Computed values

| compound | space group | case | functional | remark | result |
|---|---|---|---|---|---|
| 4H-SiC | P63mc | C on Si's site next to S on C's site, 4H polytype, charge +1, spin 1/2, on the hexagonal site of C and the quasi-cubic site of Si, about Cs symmetry, nucleus: Si with 4 C at 1.87 to 1.95 Å, 3.06 Å from the atom with the most spin, mean of 2 alike | DD-PBE0 on HSE06 geometries | - | atomic spin population (Voronoi partitioning) 0.016 electrons |
| a-In–Ga–Zn–O with cation ratio In:Ga:Zn = 5:1:6 | - | nearest metal to an H on metal at an O vacancy holding one H (charge -1; with two electrons trapped on metals) | LAK ΔSCF on r2SCAN geometries | not checked against measurements; a learned potential made the glass; most sites may ionize in a larger cell; some sites include a lasting rearrangement of the glass; most sites are probably less stable than at charge +1 | intersite spread in the chemical shift of the In 3d photoelectron binding energy (1σ, restricted to the 8 sites where that atom is In) 0.25 eV |
| Ag-doped Σ5 (001) twist grain boundary of fcc Ir | - | on Ir sites, solute coverage 2.71 atoms/nm² | r²SCAN | - | minimum Ag–Ir separation 2.80 angstrom; Q_Bader of solute Ag 0.22 e; expansion normal to the boundary relative to the clean boundary 0.04 angstrom |
| HfZrO4 | Pc | Y on Hf's site next to Y on Zr's site, polar orthorhombic phase, Hf and Zr in alternate (001) planes, charge -1, spin 1/2, about C1 symmetry, nucleus: Hf with 7 O at 2.05 to 2.21 Å, 2.16 Å from the atom with the most spin | HSE | this charge is never the stable one | atomic spin population (Voronoi partitioning) -0.018 electrons; s contribution to the site's PAW-sphere spin magnetisation -0.001 electrons; l = 1 component of the spin population in the atom's PAW sphere -0.001 electrons; d contribution to the site's PAW-sphere spin magnetisation -0.018 electrons |
| CH₂CH₂OH adsorbed on the (110) face of molybdenum with an existing adlayer of 2.3 EtCp/nm² | - | simulation cell of 1.75 nm² in the surface plane | RPBE//rev-vdW-DF2 | the same calculation in rev-vdW-DF2 missed its lab check on clean surfaces | formation energy relative to CH₄(g), H₂O(g) and H₂(g) 3.63 eV |
| Hf-substituted perovskite SrZrO₃ (2 Hf on Zr sites per 8 formula units) | - | single stress-free SQS, space group P21/m, pseudocubic axes a ≤ b ≤ c, single-domain response at 0 K and constant strain | GGA-PBEsol | the same calculation in r2SCAN+rVV10 missed its lab check; its force constants are noisier than usual | minimum eigenvalue of the total (electronic + ionic) dielectric tensor 33.4; principal static dielectric constant ε2 (ε1 ≤ ε2 ≤ ε3) 36.9; largest principal component of the total (electronic + ionic) static dielectric tensor 37.4 |
| 5-layer stack of BN in Ab Ca Ab Ca Ac stacking | - | stacking listed bottom to top, anions in uppercase | optB86b-vdW | not checked against measurements; this method probably binds layers somewhat too strongly | interlayer binding energy Eb per interface 25.51 meV/Å² |
| homogeneous gas-phase protolytic reaction between Ir(OH)₃F₃ and H₂O producing Ir(OH)₄F₂ and HF | - | - | r2SCAN-D4//ωB97X-D3(BJ) | the same calculation in ωB97M-V missed its lab check on activation energies; strong spin-orbit coupling is left out | activation enthalpy ΔH‡ at 298 K (quartet pathway, relative to isolated reactants) 157.2 kJ/mol |
| amorphous In-Zn oxide (In:Zn = 1:2) | - | Zn atom (bonded to 4 O; 3.68 Å from the defect) at an O vacancy holding two H (charge 0; as two H on metals; the missing O was bonded to 1 In and 3 Zn; nearest metals Zn at 1.8 Å, In at 1.8 Å, Zn at 2.2 Å, Zn at 2.7 Å and In at 3.2 Å) | HSE06 on r2SCAN geometries | such values missed their lab check; a learned potential made the glass | QCC C_Q for Zn-67 -20.3 MHz |
| added nitrogen atom in amorphous Ta₇₅Si₂₅ | - | ground-state site, average across supercells | r²SCAN | a most stable site has a host atom moved to another place, and a lower one may have been missed; a learned potential made the glass | shortest N–host distance 2.11 angstrom; coordination number of N 6 |
| amorphous In-Ga-Zn oxide (In:Ga:Zn = 10:1:1) | - | O atom (bonded to 4 In; 2.85 Å from the defect) at an O vacancy holding one H (charge +1; as H on metal; the missing O was bonded to 2 In and 1 Ga; nearest metals In at 1.8 Å, In at 2.2 Å, Ga at 2.8 Å, In at 3.2 Å and In at 3.6 Å) | HSE06 on r2SCAN geometries | such values missed their lab check; a learned potential made the glass | electric quadrupole coupling constant C_Q of the O-17 nucleus -2.32 MHz |
| clean tantalum (110) surface | - | ordered monolayer of the phosphonic acid C6H6F9O3P (R-PO(OH)2 → RPO3H* + ½ H2, R = 1H,1H,2H,2H-perfluorohexyl), molecular coverage 2.61 nm⁻², 1 per periodic cell | r2SCAN+rVV10 on rev-vdW-DF2 geometries | not checked against measurements | per-molecule reaction energy ΔEr (from the uncoated surface and gaseous reactant, ΔEr < 0 favorable) -3.84 eV; work function of the bare surface 5.02 eV |
| Na monomer on bare InP(110) | - | - | HSE06+D3(BJ)//r2SCAN+rVV10 | the same calculation in r2SCAN+rVV10 missed its lab check on metal adatoms | energy of adsorption from the free atom (negative for stable adsorption) -1.752 eV |
| gaseous MoCl2(OEt) | - | name: dichloro(ethoxo)molybdenum | binary-encounter-Bethe (BEB) theory on G0W0 levels//ωB97X-D3(BJ) | not checked against measurements | electron-impact ionisation rate coefficient for Maxwellian electrons at kT = 2 eV 5.3e-16 m³/s; electron-impact ionisation rate coefficient for Maxwellian electrons at kT = 3 eV 4.2e-15 m³/s; electron-impact ionisation rate coefficient for Maxwellian electrons at kT = 5 eV 2.7e-14 m³/s; electron-impact ionisation rate coefficient for Maxwellian electrons at kT = 10 eV 1.4e-13 m³/s |
| monoclinic HfO₂ | P2₁/c | nearest-neighbor C_O–In_Hf pair, lowest-energy configuration for each charge state | r²SCAN | not checked against measurements | V_rel (q = 0) 8.1 Å3 |
| amorphous phase of InGaZnO₄ (3 K/ps quench) | - | O atom (bonded to 3 Ga at 1.82 to 2.01 Å), defect-free quenched configuration #6 | r²SCAN | such values missed their lab check; a learned potential made the glass | electric quadrupole coupling constant C_Q of the O-17 nucleus 4.78 MHz; electric-field-gradient (EFG) asymmetry η 0.72 |
| surface reaction PH₂_ads → PH_ads + H_ads on single-crystal Rh(100) | - | - | rev-vdW-DF2 | not checked against measurements | reaction energy at infinite separation of the adsorbed species -1.47 eV |
| nitrogen-containing SiO₂ on the ±(0001) surfaces of 4H-SiC | - | Si atom (bonded to 1 H at 1.80 Å and 3 C at 1.81 Å; bonded to the added H; 3.8 Å into the 4H-SiC from the interface at the Si face (0001) of 4H-SiC) at interstitial H (charge +1; 2.0 Å into the 4H-SiC from the interface at the Si face (0001) of 4H-SiC) in a stack | HSE | one small model of the interface | ground-state IAO charge of Si 1.16 e |
| Co(CO)₃(NO)* → Co(CO)₃* + NO* on CoSi₂(111) with Si termination and a N(CH₃)₂ precoverage of 2.7 per nm² | - | simulation cell of 1.12 nm² in the surface plane | r2SCAN+rVV10//rev-vdW-DF2 | the same calculation in rev-vdW-DF2 missed its lab check on clean surfaces' barriers; any barrier to entering the layer is left out; DFT didn't follow the whole path | saddle-point energy with respect to the gaseous reactant -0.43 eV |
| low-cristobalite SiO₂ (101) facet terminated by single silanols at 4.9/nm² | - | surface O atom (bonded to H and Si, and to W of the adsorbate; donating an H bond to O; 0.1 Å below the adsorbate-free surface's top heavy atom) beside the adsorbed product of the step O-WCl4* + AlHMe2 → O-WHCl3* + AlMe2Cl (earlier: WCl5 binds at O-H and loses Cl as HCl), surface coverage 0.61 nm⁻² | PBEsol ΔSCF on r2SCAN+rVV10 geometries | its lab check passed, but had no case like this; the product may have lower forms | O 1s BE (vs. E_vac of the adsorbate-free surface, one-point calibration to experiment) 538.66 eV; EB(O 1s) − EB(substrate O 1s) 0.72 eV |
| a-In–Ga–Zn–O with cation ratio In:Ga:Zn = 2:3:1 | - | O atom (bonded to 1 In and 2 Ga; 2.97 Å from the defect) at an O vacancy with one H 2.5 Å away (charge -1; as H on metal; the missing O was bonded to 2 Ga and 1 Zn; the metals nearest to the vacant site are Ga at 1.4 Å, Zn at 1.6 Å, Ga at 2.9 Å, Ga at 3.4 Å and Zn at 3.4 Å) | HSE06 on r2SCAN geometries | such values missed their lab check; a learned potential made the glass; metals trap two of the electrons, and in HSE06 such forms are almost never as stable as charge +1 | electric quadrupole coupling constant C_Q of the O-17 nucleus 5.58 MHz |
| gaseous W(SiBrF2)Br4 | - | - | ωB97X-D3(BJ) | - | dipole moment μ 1.15 D |
| uncoated rutile-phase SnO₂(110) | - | ordered monolayer of the thiol C7H8S (R-SH → RS* + H*, R = benzyl, H* on a surface anion), molecular coverage 3.11 nm⁻², 2 per periodic cell | BEEF-vdW on rev-vdW-DF2 geometries | not checked against measurements; sensitive to the slab's thickness | per-molecule reaction energy ΔEr (from the uncoated surface and gaseous reactant, ΔEr < 0 favorable) -1.71 eV |
| SiF-covered Si/Ti-terminated Ti₅Si₃(0001) | - | simulation cell of 1.44 nm² in the surface plane | rev-vdW-DF2 | the program warned about an electronic state | average Bader charge per adsorbate at a coverage of 8.3 nm⁻² -0.31 e |
| monoclinic Ga₂O₃ | - | nearest-neighbor Li_Ga–Si_Ga pair, charge +1, at a 4-fold site of Ga, C1 symmetry, local vibrational mode: the 2nd highest of 3, mainly a stretch of O-Si | r²SCAN | its lab check passed, but had no case like this; may lie within the host's longitudinal optical band | change in harmonic wavenumber when the defect's silicon-28 atom is replaced by silicon-30 -8.7 1/cm; harmonic isotopic shift on replacing ¹⁶O with ¹⁸O at a site 1.66 Å from the defect's Si -16.7 1/cm |
| amorphous oxide of Ga and Zn in the atomic ratio 1:5 | - | Ga atom (bonded to 4 O; 2.80 Å from the defect) at interstitial H (charge -1; as a hydroxyl; nearest metals Zn at 2.4 Å, Zn at 2.5 Å, Zn at 2.5 Å, Zn at 2.6 Å and Ga at 2.8 Å) | r²SCAN | such values missed their lab check; a learned potential made the glass; metals trap two of the electrons, and in HSE06 such forms are almost never as stable as charge +1; includes a lasting rearrangement of the glass | ⁷¹Ga quadrupole coupling constant (C_Q) -14.0 MHz; electric-field-gradient (EFG) asymmetry η 0.40 |
| aqueous-phase complexation reaction Hf(OH)₄(H₂O)₂ + C₄H₆O₄ ⇌ Hf(C₄H₄O₄)(OH)₂(H₂O)₂ + 2 H₂O | - | ligand, in any protonation state: succinate | ωB97M-V/SMD//B3LYP-D4 with no outer waters | not checked against measurements, and ωB97M-V/SMD's mean absolute error on binding constants is 9.3 log units | decimal logarithm of the equilibrium constant K at 25 °C 7.6; ΔrG⦵(25 °C) -43.3 kJ/mol |
| the aqueous cleavage of the Si-H bond of SiF3-H by water (helped by NH3) | - | 3 further explicit waters, etchant at 1 mol/L, associative path | DLPNO-CCSD(T)/CBS//B3LYP-D4 plus ωB97M-V/SMD solvation | this method missed its lab check | Gibbs energy of activation at 25 °C taken as the largest increase from the reactants or any preceding minimum 103.5 kJ/mol; lg(k/s⁻¹) per bond from Eyring theory at 25 °C and c(etchant) = 1 mol/L -5.3 |
| HfSiO4 | I41/amd | Ti on Hf's site, charge +1, spin 1/2, about C1 symmetry, nucleus: O with 1 Si at 1.67 Å and 1 Hf at 2.13 Å, with the most spin | PBEsol on HSE06 geometries | - | ¹⁷O A_iso -23.5 MHz; axial component of the ¹⁷O hyperfine tensor, (A∥ − A_iso)/2 -64.7 MHz; eQV_zz/h at the ¹⁷O nucleus -6.08 MHz; atomic spin population (Voronoi partitioning) 0.422 electrons |
| reaction Mo(N(CH3)2)4* + H* → Mo(N(CH3)2)3* + HN(CH3)2* on Mo/Si-terminated tetragonal MoSi2(110) | - | - | rev-vdW-DF2 | this method missed its lab check; the saddle is only one stage's, and another may be higher; DFT didn't follow the whole path | ΔE‡ from the separately adsorbed reactants 1.29 eV |
| monoclinic ZrO₂ | P2₁/c | Ag_Zr defect, total magnetic moment 1 μB for q = -2 and 0 μB for q = -3 | r²SCAN | the host also self-traps holes; from an extrapolated curve; such barriers missed their lab check, and real ones can be far lower | Eb,p (classical, CC diagram, q = -3 before capture) 0.90 eV |
| clean gold (111) surface | - | ordered monolayer of the phosphonic acid C11H25O4P (R-PO(OH)2 → RPO3H* + ½ H2, R = 11-hydroxyundecyl), molecular coverage 3.43 nm⁻², 1 per periodic cell | optB88-vdW on rev-vdW-DF2 geometries | this kind of calculation missed its lab check; such changes were mostly too negative; noisy by about 0.05 eV; without the herringbone reconstruction | ΔWF upon coating 0.13 eV |